{"formula": "decomposition of surface-bound CH2OH to surface-bound CH2 and OH on silicon-terminated tetragonal WSi2(112)", "xc": "RPBE//rev-vdW-DF2", "transition-state energy relative to the adsorbed reactant [eV]": 1.11}
{"formula": "bare Si(100) p(2×2) surface with tilted dimers", "case": "Cl atom (bonded to Si of the surface; 1.6 Å above the adsorbate-free surface's top heavy atom) of reacted InCl3 (split into In (on Si) and 3 × Cl (on Si)), at a coverage of 0.85/nm²", "xc": "r2SCAN+rVV10", "remark": "other products may be lower", "d(Cl–Si_surf) [Å]": 2.09}
{"formula": "ion-pair process e⁻ + Fe(CO)3(N2) → [Fe(CO)2(N2)]⁻ + [CO]⁺ + e⁻ (gas phase)", "xc": "PBE0-D3(BJ)//ωB97X-D3(BJ)", "remark": "not checked against measurements; the double hybrid and the other functionals disagree", "minimum energy thermochemically required for the reaction at 0 K [eV]": 14.08}
{"formula": "SiH2(NHtBu)2 adsorbed on dried amorphous SiO2, with strained, exposed Si and 1.4 free OH per nm²", "case": "coverage 0.69 per nm², intact", "xc": "HSE06-D3//r2SCAN+rVV10", "remark": "the same calculation in r2SCAN+rVV10 missed its lab check; one small patch, and a learned potential made the glass; the surface is metastable, as it has a lower form", "binding energy to the surface (negative if bound) [eV]": -1.99}
{"formula": "AlN(10-10), with one NH2 on each top Al and one H on each top N", "case": "band of the Al-N stretch of NH2 bonded to Al and Hf (one mode per cell) at the reacting site after the step N-H* + Hf(NEtMe)4 → N-Hf(NEtMe)3* + HNEtMe, 0.9 nm² cell", "xc": "PBEsol", "remark": "not checked against measurements; the product may have lower forms", "surface-normal component of the infrared intensity per cell [km/mol]": 16}
{"formula": "S at the (10-11)[1-210] symmetric tilt grain boundary in hcp Ru", "case": "substituting for Ru, 2.53 solute atoms per nm²", "xc": "r2SCAN", "smallest distance between an sulfur atom and any ruthenium atom [Å]": 2.41, "net atomic charge of the S solute from Bader analysis [e]": -0.61, "expansion normal to the boundary relative to the clean boundary [Å]": -0.05}
{"formula": "corundum (alumina)", "case": "Y_Al", "xc": "DD-RSH-CAM", "remark": "the carriers may be the host's own", "spectral width of the emission at T = 300 K (e⁻ capture, initial q = +1) [eV]": 0.93}
{"formula": "NH2N* → NHN* + H* on Mo(321)", "xc": "optB88-vdW//rev-vdW-DF2", "remark": "not checked against measurements", "reaction energy relative to isolated adsorbed species, without coadsorbate interactions [eV]": -0.59}
{"formula": "beta-silicon nitride", "case": "nearest-neighbor Ti_Si–V_N pair, charge -3, spin 1, on the N site with 3 Si at a mean 1.74 Å, about Cs symmetry, nucleus: Si with 4 N at 1.67 to 1.77 Å, 2.95 Å from the atom with the most spin, mean of 2 alike", "xc": "DD-PBE0 on HSE06 geometries", "remark": "the ground state is unsure; the isotropic part lacks core polarization", "isotropic HFCC of ²⁹Si [MHz]": -9.03, "A_dip(²⁹Si) (A∥ = A_iso + 2A_dip) [MHz]": 0.54}
{"formula": "a-InGaZnO4", "case": "O atom (bonded to 1 In and 2 Ga; 2.69 Å from the defect) at an O vacancy holding two H (charge +2; as one H on metal and a hydroxyl; the missing O was bonded to 3 In and 1 Zn; nearest metals Zn at 1.7 Å, In at 2.2 Å, In at 2.3 Å, In at 2.5 Å and Zn at 3.0 Å)", "xc": "r2SCAN", "remark": "not checked against measurements; a learned potential made the glass; without the cell's charged background, about 0.2 eV higher per unit of positive charge; with the core hole its sign may differ", "O 1s XPS binding energy shift (initial-state approximation) referenced to the mean of all O sites in the defect-free film [eV]": -0.30, "initial-state chemical shift of the O 1s XPS binding energy from the same atom's defect-free value [eV]": 0.18}
{"formula": "bare RuAl(110)", "case": "surface Ru atom (bonded to 6 Al and 4 Ru, and to 2 C of the adsorbate; 0.1 Å above the adsorbate-free surface's top heavy atom; one of 2 alike) beside intact adsorbed HfCp(NMe2)3, coverage 1.00 per nm²", "xc": "r2SCAN ΔSCF on r2SCAN+rVV10 geometries", "remark": "its lab check passed, but had no case like this; partly dissociated, with a bond stretched by over 18%; its calibration, in a metal, may not carry over; at best metastable, as a reacted form is lower", "Ru 3d5/2 BE (vs. E_F, one-point calibration to experiment) [eV]": 278.91}
{"formula": "GaN(10-10) passivated with NH2 on Ga and H on N, one on each top-layer atom", "case": "reaction N-H* + MoO2Cl2 → N-MoO2Cl* + HCl (first ligand exchange), surface cell area 0.99 nm²", "xc": "RPBE//r2SCAN+rVV10", "remark": "not checked against measurements", "adsorption energy prior to reaction, negative for binding [eV]": -0.21, "reaction energy after desorption of the gaseous product, relative to the separated reactants [eV]": 0.62, "reaction energy ΔE, separated reactants → separated products, at the most favorable site found [eV]": 0.42, "E(adsorbed products) − E(separated reactants), before desorption [eV]": -0.31, "energy cost of desorbing the gaseous product from the surface [eV]": 0.93}